Calculations on the Ga_In-Si_In complex in bixbyite diindium trioxide (space group Ia-3) (charge +1, C1 symmetry, local vibrational mode: the highest of 4 found about its light atoms, mainly a stretch of O-Si) with r2SCAN (remark: its lab check passed, but had no case like this) yield a change in harmonic wavenumber when the defect's silicon-28 atom is replaced by silicon-30 of -7.1 cm^-1 and a change in harmonic vibrational frequency on ¹⁸O labelling of one ¹⁶O lying 1.67 Å from the Si of the defect of -29.9 cm^-1.
With r2SCAN ΔSCF on r2SCAN+rVV10 geometries, we obtain for a surface Co atom (bonded to 9 Co, and to Cl of the adsorbate; 0.2 Å above the adsorbate-free surface's top heavy atom; one of 3 alike) beside intact adsorbed AlCl3 on bare (0001)-oriented cobalt surface (surface coverage 1.19 nm⁻²) (remark: its lab check passed, but had no case like this; its calibration, in a metal, may not carry over; at best metastable, as a reacted form is lower; about the mean of a spin-split line) a Co 2p3/2 core-level binding energy (CLBE, Fermi-level reference, aligned to one measured peak) of 778.25 eV.
With r2SCAN, we obtain for an O atom (neighbours Ga at 1.84 Å (which has 4 O), Ga at 1.85 Å (4 O), In at 2.25 Å (6 O); 2.57 Å from the defect) at interstitial H (charge -1; as H on metal; nearest metals Ga at 1.5 Å, Ga at 2.4 Å, Ga at 2.8 Å, Ga at 3.1 Å and Ga at 3.3 Å) in amorphous In-Ga-Zn oxide (In:Ga:Zn = 2:3:1) (remark: not checked against measurements; a learned potential made the glass; usually not the lowest form at this charge; includes a lasting rearrangement of the glass; without the cell's charged background, about 0.2 eV higher per unit of positive charge; with the core hole its sign may differ) an O 1s binding energy shift without final-state effects, relative to the O average in the defect-free film of -0.31 eV and an initial-state oxygen 1s core-electron binding energy minus that of the same atom without the defect of -1.06 eV.
With PBEsol, we obtain for the band of the torsion of CH3 bonded to C (mixed with the Hf-N stretch of N bonded to two C and Hf; one mode per cell) at the reacting site before the step (O)2Hf(NEtMe)2* + H2O → (O)2Hf(NEtMe)(OH)* + HNEtMe (earlier: Hf(NEtMe)4 binds at O-H and loses NEtMe as HNEtMe, then the grafted group loses NEtMe as HNEtMe to another O-H) on OH-terminated amorphous SiO2 (4.1 OH nm⁻²) (cell area 1.5 nm²) (remark: such values missed their lab check in r2SCAN+rVV10; one small patch, and a learned potential made the glass; less sure, as it couples to atoms that were held) a harmonic vibrational wavenumber ν̃ of 291 cm^-1.
With HSE06, we obtain for Cu_Ge in Ge (germanium) (at the measured lattice, charge -1, spin 1, about C3v symmetry, nucleus: Ge with 1 Cu at 2.35 Å and 3 Ge at 2.44 to 2.46 Å, 2.35 Å from the atom with the most spin, mean of 3 alike) (remark: the ground state is unsure; probably depends on the cell's size; sensitive to the k-mesh) a net unpaired spin inside the atomic Voronoi polyhedron of 0.183 electrons, a s-orbital spin population in the atom's PAW sphere of 0.020 electrons, a site-projected net spin of p character (PAW sphere) of 0.096 electrons and an atomic d spin population ρd (PAW sphere) of 0.003 electrons.
With r2SCAN, we obtain for an O atom (bonded to 1 Ga and 2 Zn; 3.54 Å from the defect) at an O vacancy (charge 0; the missing O was bonded to 2 Ga and 2 Zn; nearest metals Zn at 2.1 Å, Ga at 2.2 Å, Ga at 2.2 Å, Zn at 2.3 Å and Ga at 3.5 Å) in amorphous ternary oxide containing gallium and zinc in a mole ratio of 2 to 1 (remark: not checked against measurements; a learned potential made the glass; with the core hole its sign may differ) an O 1s binding energy shift without final-state effects, relative to the O average in the defect-free film of -0.60 eV and an initial-state oxygen 1s core-electron binding energy minus that of the same atom without the defect of -0.30 eV.
With harmonic transition-state theory on r2SCAN+rVV10//rev-vdW-DF2, we obtain for HCOOH* → HCOO* + H* on acac-precovered Ir(111) (1.9 acac/nm²) (1.61 nm² cell, acac: acetylacetonate) (remark: the same calculation in rev-vdW-DF2 missed its lab check on clean surfaces' barriers; any barrier to entering the layer is left out) a base-10 logarithm of the reaction probability per incident gas molecule at 300 °C, if not blocked by the layer of 0.0.
With LAK on r2SCAN geometries, we obtain for an In atom (bonded to 5 O; to 6 O without the defect; 2.31 Å from the defect) at an O vacancy (charge +2; the missing O was bonded to 4 In; nearest metals In at 1.8 Å, In at 2.3 Å, In at 2.5 Å, In at 2.8 Å and Ga at 3.5 Å) in amorphous ternary oxide containing indium and gallium in a mole ratio of 2 to 1 (remark: such values missed their lab check, which had only other elements; a learned potential made the glass; includes a lasting rearrangement of the glass) a ¹¹⁵In C_Q of -299 MHz.
Calculations on a Ga atom (bonded to 5 O at 1.80 to 2.29 Å) in amorphous ternary oxide containing gallium and zinc in a mole ratio of 5 to 1 (defect-free quenched configuration #3) with HSE06 on r2SCAN geometries (remark: such values missed their lab check; a learned potential made the glass) yield a ⁷¹Ga C_Q of 28.1 MHz.
Calculations on an O atom (bonded to 1 B at 1.39 Å, 1 Si at 1.64 Å and 1 Mo at 2.38 Å; bonded to the added B; 2.3 Å into the amorphous SiO2 from the electrode's outer plane) at interstitial B (1.7 Å into the amorphous SiO2 from the electrode's outer plane) in a stack of amorphous SiO2 between Mo(110) electrodes with 1.8 more O per nm² with LAK ΔSCF on r2SCAN geometries (remark: atoms' shifts narrowly missed their lab check; one small model of the interface; the stack has a lower, rebuilt form; includes a wider rearrangement of the stack; the oxide's binding energies are probably too high) yield an O 1s XPS peak position in binding energy (EF = 0, calibrated to one measured peak) of 532.48 eV.
Calculations on an O atom (bonded to 2 In and 2 Ga; 3.68 Å from the defect) at interstitial H (charge -1; as a hydroxyl; nearest metals Ga at 2.4 Å, Ga at 2.5 Å, Ga at 2.7 Å, Ga at 2.8 Å and In at 3.2 Å) in amorphous In-Ga oxide (In:Ga = 1:2) with LAK on r2SCAN geometries (remark: such values missed their lab check; a learned potential made the glass; it may ionize in a larger cell; metals trap two of the electrons, and in HSE06 such forms are almost never as stable as charge +1; the sign means little, as η is near 1) yield a ¹⁷O quadrupolar coupling constant C_Q of 3.54 MHz.
Calculations on an ordered monolayer of the sulfonic acid C10H5F17O3S (R-SO3H → RSO3* + ½ H2, R = 1H,1H,2H,2H-perfluorodecyl) on bare (111)-oriented platinum surface (1-molecule cell, 3.75 molecules/nm²) with rev-vdW-DF2 (remark: includes a rearrangement of the surface) yield a no. of gauche bonds in tails of 0 per cell, an average number of bonds to the surface of 3 per molecule and a mean d(O_mol–Pt_surf) of 2.31 Å.